Calculated properties

| compound | case | theory | remark | NQCC C_Q for ¹⁷O [MHz] | asymmetry parameter of the nuclear quadrupole interaction |
|---|---|---|---|---|---|
| amorphous InGaZnO4 (cooled at 270 K/ps) | O atom (bonded to 2 In and 1 Ga; 3.01 Å from the defect) at interstitial H (charge +1; as a hydroxyl; nearest metals Zn at 2.6 Å, Ga at 2.7 Å, In at 2.7 Å, Zn at 2.7 Å and Zn at 2.8 Å) | DFT-r2SCAN | such values missed their lab check; a learned potential made the glass | 5.67 | 0.21 |